Simulation summary

| formula | space group | case | functional | remark | result |
|---|---|---|---|---|---|
| Sn(tBu)(NMe2)3 adsorbed on hydroxylated α-Al2O3(0001), with 15.3 bridging OH per nm² | - | undissociated, 0.73 molecules/nm² | r²SCAN+rVV10 | not checked against measurements | binding energy to the surface (negative if bound) -1.09 eV |
| isolated neutral Si–Lu atom pair | - | lowest-lying state found, rV(r)/(Z_1Z_2) in atomic units | scalar-relativistic r²SCAN | not checked against measurements | V(r)/[Z₁Z₂e²/(4πε₀r)] at a separation of 2 Å -5.61e-05; V(r)/[Z₁Z₂e²/(4πε₀r)] at a separation of 2.2 Å -0.000285 |
| diamond cubic Si | #227 | substitutional Zn complexed with a Cu interstitial, most favourable atomic arrangement for each defect charge | DD-r²SCAN | the spin is unsure | lowest eigenvalue of the elastic dipole tensor in charge state +1, with the Fermi level at the VBM (positive for lattice expansion) 1.5 eV; intermediate principal value of the force dipole tensor (elastic dipole, positive for dilation of the crystal) in the +1 charge state, EF at the valence band top 1.5 eV; P1 in the +1 charge state for EF = Ev (elastic dipole principal values ordered P1 ≥ P2 ≥ P3, positive for dilatation of the crystal) 11.4 eV |
| H-containing amorphous SiOCN (11 at.% H, simulated as Si40O40N18C10H14) | - | reaction Si-C + H2 → Si-H + H-C of one molecule with one Si-C bond, at one 1.99 Å bond picked for a low transition state, with the attacked Si bonded to 2 O, 1 N and 1 C, and the leaving C to 4 Si at angles of 101°, 109° and 119° to the bond | r²SCAN on r²SCAN+rVV10 geometries | the same calculation in r2SCAN+rVV10 missed its lab check on reaction energies; the glass is a bond-switching model | reaction energy relative to the gas-phase molecule and the pristine glass (negative = exothermic) -0.10 eV |
| TiN | #225 | Ti-site Zn | RPBE on r²SCAN geometries | not checked against measurements | solution energy of Zn relative to bulk Zn and bulk Ti 3.89 eV |
| gaseous HfCl3(OCH2CF3) | - | name: trichloro(2,2,2-trifluoroethoxo)hafnium | binary-encounter-Bethe (BEB) theory on Hartree-Fock orbitals with an ωB97M-V threshold | not checked against measurements; Hartree-Fock's electronic state may differ from DFT's | total electron impact ionisation cross-section at 100 eV 18.9 Å²; total electron impact ionisation cross-section at 200 eV 15.9 Å²; total electron impact ionisation cross-section at 500 eV 9.81 Å²; total electron impact ionisation cross-section at 1000 eV 6.07 Å² |
| the gas-phase reaction MoO(NEt2)4 → MoO(NEt2)3 + NEt2 | - | - | a collision-limit estimate on ωB97M(2)//PBE0-D3(BJ) | not checked against measurements | log10(k∞,max/s⁻¹) at 200 °C 3.6; log10(k∞,max/s⁻¹) at 300 °C 6.8; log10(k∞,max/s⁻¹) at 400 °C 9.1 |
| clean (110) facet of Mo | - | reaction HfCp(OMe)3 → Hf(C5H5)(OMe)2* + OMe* (HfCp(OMe)3 = (cyclopentadienyl)trimethoxohafnium), cell footprint 1.12 nm² | r²SCAN+rVV10 | - | dTS(Hf–O) of the bond cleaved in the reaction 3.06 Å; lower bound for the imaginary normal-mode frequency of the first-order saddle point 196 cm⁻¹ |
| gas-phase reaction Rh(Me-amd)(cod) + NH3 → Rh(NH2)(cod) + HMe-amd | - | Me-amd: N,N'-dimethylacetamidinato, cod: 1,5-cyclooctadiene | ωB97M-V//PBE0-D3(BJ) | not checked against measurements | ΔH_rxn at 298 K 138.3 kJ/mol; ΔG_rxn at 298 K and 1 bar 125 kJ/mol; ΔG_rxn at 500 K and 1 bar 114 kJ/mol; ΔG_rxn at 700 K and 1 bar 102 kJ/mol |
| amorphous InGaZnO4 | - | O atom (neighbours Zn at 2.09 Å (which has 3 O), In at 2.10 Å (6 O), In at 2.25 Å (5 O), In at 2.33 Å (6 O); 2.57 Å from the defect) at an O vacancy (charge 0; the missing O was bonded to 1 In, 1 Ga and 2 Zn; nearest metals Zn at 1.5 Å, Ga at 2.0 Å, Zn at 2.3 Å, In at 2.9 Å and Ga at 3.3 Å) | r²SCAN with a full core hole | such values missed their lab check; a learned potential made the glass | oxygen K-edge absorption threshold shift ΔE relative to the same atom in the absence of the defect 0.09 eV; O K-edge XANES centroid shift (same atom, with defect minus without) -0.29 eV |
| zinc-blende CdS | - | S-site Sb | DD-RSH-CAM | this method missed its lab check on levels | spectral width of the emission at room temperature (e⁻ capture, initial q = 0) 0.39 eV |
| dissociation of adsorbed Al(C2H5) into Al* and C2H5* on Al/Co-terminated CoAl(110) | - | - | optB88-vdW//rev-vdW-DF2 | the same calculation in rev-vdW-DF2 missed its lab check | activation energy from the adsorbed reactant 1.35 eV |